BeCdSSe in R3m | HLE16 | electron effective mass m*: 0.26 m_0
pyrochlore Sc$_{2}$Si$_{2}$O$_{7}$ in Fd-3m | HSE06 | lowest optical phonon frequency at Γ (imaginary shown as negative): -36.06 cm-1
BaWAs$_{3}$ in C2/m, at 3 gigapascals | r2SCAN | average volume per atom: 27.3 A^3/atom
ordered Pb$_{2}$CdSe$_{2.5}$Te$_{0.5}$ in P-3m1 | MACE-MPA-0 (machine-learned potential) | ΔH$_{f}$: -0.51 eV/atom